P2S3 (#14) was studied in PET-OMAD-S (machine-learned potential) (remark: doubtful: it includes the strain energy of another functional's geometry), where its ΔE_f equals -0.09 eV/atom. When P2S3 (phase not stated) is measured, the formation enthalpy is -19.2 kcal/mol (298 K).

Within DFT (PBEsol), TiZrN2 (P4/mmm) is found to have a ΔE_f of -1.85 eV/atom.

BGe2Nb (#156) was studied in DFT-LDA, where its ΔE_f equals 0.23 eV/atom.

Within LAK, AlNb (#187) is found to have a ΔE_f of -0.26 eV/atom.

Within r2SCAN meta-GGA, InLi2Pt (#216) is found to have a ΔE_f of -0.63 eV/atom.

Within r2SCAN meta-GGA, Mg3Pb5S7Se (R3m) is found to have a ΔE_f of -0.97 eV/atom.

Within PET-OMAD-S (machine-learned potential), hexagonal GeSb2Te4 (#166) (remark: doubtful: it includes the strain energy of another functional's geometry) is found to have a ΔE_f of -0.02 eV/atom. When it is measured, the formation enthalpy is -79.14 kJ/mol (layered tetradymite-like, 298 K, silver-saturated, extrapolated from 455-505 K, EMF of galvanic cells).

HfLaNO2 (#51) was studied in DFT (PBEsol), where its ΔE_f equals -2.86 eV/atom.

YScNi2Ga10 (Pmmm) was studied in r2SCAN meta-GGA (remark: doubtful: it includes the strain energy of another functional's geometry), where its ΔE_f equals -0.46 eV/atom.

NaNiSe2 (#15) was studied in DFT (PBE) (remark: doubtful: it includes the strain energy of another functional's geometry), where its ΔE_f equals -0.47 eV/atom.

Within PW91, Ca2O6TiZr (#123) (remark: doubtful: it includes the strain energy of another functional's geometry) is found to have a ΔE_f of -3.24 eV/atom.

Within DFT (PBEsol), Cd3S3Se2Zn2 (#160) is found to have a ΔE_f of -0.64 eV/atom.